Calculated properties

Within LDA, Sc2YAlO6 in R3 (remark: doubtful) is found to have a directionally averaged hole effective mass (harmonic mean) of 2.248 mₑ.
MgZn2O3 in Imm2 (+2% uniaxial strain along [010], other dimensions held) was studied in vdW-DF, where its directionally averaged hole effective mass (harmonic mean) equals 0.746 mₑ.
Within PBE, LaOH in Fddd (at 3 GPa) (remark: doubtful) is found to have a directionally averaged hole effective mass (harmonic mean) of 1.147 mₑ.
TaVO5 in P2_1/m was studied in PBE, where its directionally averaged hole effective mass (harmonic mean) equals 2.521 mₑ.
Within GLLB-SC, MgCaO2 in R-3m is found to have a directionally averaged hole effective mass (harmonic mean) of 1.308 mₑ.
Within PBE, Al4Ga2PNAs4 in C222 is found to have a directionally averaged hole effective mass (harmonic mean) of 0.147 mₑ.
Al3SbP2 in Cc was studied in PBE (remark: doubtful), where its directionally averaged hole effective mass (harmonic mean) equals 0.470 mₑ.
Within r2SCAN, AgPO3 in Fd-3m (remark: doubtful) is found to have a directionally averaged hole effective mass (harmonic mean) of 1.642 mₑ.